Computed values

FeAg₂O₄ [Fddd]
functional: DFT (PBE)
net magnetization: 0.00 μB per atom

LiCaBi [P-62m]
functional: DFT (PBE)
net magnetization: 0.00 μB per atom

BaMoB₂O₆ [P1̄]
functional: r²SCAN+U
cell volume per atom: 12.7 Å^3/atom

LiFe2F6 [Cmmm]
functional: r²SCAN+U
mass density: 3.77 g/cc
energy relative to the most stable decomposition products: 13 meV per atom